Computed values

VNi₃ (Pmmn), (100) surface, 6.1 Å film / HSE12s / computed band gap: 0.0 eV
Pd₇WAl₁₆ (Fmmm), close pair / DFT (PBEsol) (remark: doubtful) / interaction energy of the pair (negative for attraction): -0.520 eV
Ti₃NbMn₄ (Pmmm), cadmium atom occupying a manganese lattice site (CdMn) (next to 4 Nb and 4 Ti), 25% Cd / DFT (r2SCAN) (remark: doubtful: the average over energy may be far from the value at the Fermi level itself, and can even change the other way) / density of states within about 0.4 eV of the Fermi level: 0.761 states/eV per atom
Nb₂O₂F₃ (C2/c), (001) surface, 13.4 Å film / SOGGA / density of states within about 0.2 eV of the Fermi level: 0.326 states/eV per atom
LaY4Se5 (R-3m), neutral Se vacancy (site 3 of 3), 30-atom cell, from the pure elements / hybrid DFT (HSE06) (remark: doubtful: it includes the strain energy of another functional's geometry) / formation energy: 4.4 eV
CdHgZnTe3 (P3m1), In substituting for Zn (site 2 of 2), 1 in 8 / PBEsol+D3(BJ) (remark: doubtful: it includes the strain energy of another functional's geometry) / substitution energy: 0.7 eV
Mg₃PdAl₃Ge₂ (P-62m), arsenic atom occupying a germanium lattice site (AsGe), 8.33% As / DFT (r2SCAN) / lattice constant a: 6.741 Å / lattice constant c: 4.006 Å / mean distance from the doped site to its 9 nearest neighbours: 2.813 Å / change in volume per atom: -0.017 %
Ni₄In₂SnBi₅ (P-42m) / DFT-LDA / density of states within about 0.4 eV of the Fermi level: 0.568 states/eV per atom
AgZnGa (P3m1), (11-20) surface, 7.3 Å film / DFT-LDA (remark: doubtful: it includes the strain energy of another functional's geometry) / surface energy: 0.9 J/m2
Zn3Se2Te (Imm2), I substituting for Se, 1 in 10 / DFT-LDA / computed widest gap near the Fermi level: 0.843 eV / computed gap between filled and empty levels: 0.000 eV
MnFeAl₂ (I-4m2), gallium atom occupying an aluminum lattice site (GaAl) (site 2 of 2), 1 in 18 / PBEsol+DMFT / largest lasting moment of a d shell in the paramagnet: 2.717 μB / largest instantaneous moment of a d shell: 3.068 μB
Sc₅SnBi₄ (I4/m), (110) surface, 19.8 Å film / DFT (r2SCAN) / work function: 4.5 eV
GeS2 (I-42d), Rh substituting for Ge, 1 in 10 / DFT (r2SCAN) / substitution energy: 2.0 eV
In₅S₇ (C2/m), neutral sulfur vacancy (VS) (site 1 of 4), 36-atom cell / r2SCAN+SOC / density of states within about 0.4 eV of the Fermi level: 0.154 states/eV per atom
BaZn2Bi2 (P-3m1), (10-11) surface, 3.6 Å film / PET-OMat-S (machine-learned potential) / surface energy: 0.3 J/m2
WMo3Se4Te4 (Cm), sheet, 3 layers / HLE16 (remark: doubtful: the gap is so narrow that the bands may be crossed or inverted) / computed band gap: 0.0 eV